Simulation summary

1. monoclinic Ge3Si in P2_1/m, (001) surface plane, hydrogen-terminated film, 13.0 Å thick: GW (G₀W₀@r²SCAN) calculated lowest direct band-gap energy E_dir 1.452 eV
2. monoclinic La3NPSb in P2_1/m, (110) surface plane, 11.5 Å slab: HSE06 calculated lowest direct band-gap energy E_dir 0.879 eV